Simulation summary

ωB97M-V/SMD//B3LYP-D4 gives HF2⁻ attack on a GaF2(H2O)-NHGa(OH)2(H2O) cluster representing GaN with Ga–N bond rupture in aqueous medium (3 additional explicit H₂O, etchant at 1 mol L⁻¹, path starting with binding of the new group at the metal center) (remark: this method missed its lab check; no saddle was found, so a constrained structure stands in for it; includes the metal's uptake of water; the metal may hold too few waters; forms with a further bridge, which can be much lower, were left out) a Gibbs free energy change from the isolated reactants to transition state 3 (gallium–nitrogen bond scission) at 25 °C of 18.9 kJ/mol.

ωB97M-V/C-PCM//B3LYP-D4 gives aqueous Ge–N bond cleavage by H2O2 (O–O bond intact) in the GeF3-NH2 cluster model of an oxidized germanium nitride surface (associative pathway, 3 additional explicit waters, etchant concentration 1 mol/L) (remark: this method missed its lab check; in ωB97M-V/SMD it lies below a neighboring minimum, so is no barrier from that side) a ΔG(separated reactants → H-transfer TS3) at 25 °C of 0.9 kJ/mol.

LC-ωPBE-D3(BJ)/SMD//B3LYP-D4 gives HF2⁻ attack on a SiF3-OSi(OH)3 cluster representing SiO2 with Si–O bond rupture in aqueous medium (associative pathway, 6 additional explicit waters, etchant concentration 1 mol/L) (remark: this method missed its lab check; in ωB97M-V/SMD it lies below a neighboring minimum, so is no barrier from that side) a ΔG(separated reactants → H-transfer TS3) at 25 °C of -42.4 kJ/mol.

r2SCAN-D4/SMD//B3LYP-D4 predicts that the aqueous cleavage of the Si-As bond of SiH2(OH)-AsH2 (a cluster model of arsenic-doped silicon) by HF with H3O⁺ (3 additional explicit water molecules, 1 M preassociated etchant, associative pathway) (remark: this method missed its lab check; in ωB97M-V/SMD it lies below a neighboring minimum, so is no barrier from that side) has a ΔG(separated reactants → H-transfer TS3) at 25 °C of 28.9 kJ/mol.

r2SCAN-D4/SMD//B3LYP-D4 predicts that acidic Si–Ge hydrolysis (cluster: Si(OH)3-GeH3, model for: SiGe, etchant: aq. H3O⁺) (associative pathway, 3 additional explicit waters, etchant concentration 1 mol/L) (remark: this method missed its lab check; in ωB97M-V/SMD it lies below a neighboring minimum, so is no barrier from that side; probably too high, as the hydronium must stay beside the bond) has a relative free energy of TS3 (3 H transfers, 25 °C, isolated reactants = 0) of 78.7 kJ/mol.

ωB97M-V/C-PCM//B3LYP-D4 gives F⁻ attack on SiH(OH)2-H in water with cleavage of the Si–H bond (associative pathway, 3 additional explicit waters, etchant concentration 1 mol/L) (remark: this method missed its lab check; in ωB97M-V/SMD it lies below a neighboring minimum, so is no barrier from that side) a ΔG(separated reactants → H-transfer TS3) at 25 °C of 39.6 kJ/mol.

LC-ωPBE-D3(BJ)/SMD//B3LYP-D4 predicts that Ga–As bond cleavage in Ga(OH)2(H2O)-AsH2 (a cluster model of GaAs) by H3PO4 in aqueous solution (4 additional explicit H₂O, etchant at 1 mol L⁻¹, path starting with binding of the new group at the metal center) (remark: this method missed its lab check; includes the metal's uptake of water; the metal may hold too few waters) has a Gibbs free energy change from the isolated reactants to transition state 3 (gallium–arsenic bond scission) at 25 °C of -4.7 kJ/mol.